First-principles data

With r2SCAN, we obtain for Hf6Os8Be15 (Fm-3m) a magnetization M of 0.00 μ_B/atom.
Calculations on Cs6RbPdTe2 (C2) with PBE yield a mass density of 3.38 g cm⁻³, a formation energy with respect to competing phases of 48 meV per atom and an atomisation energy per atom of 1.94 eV/atom.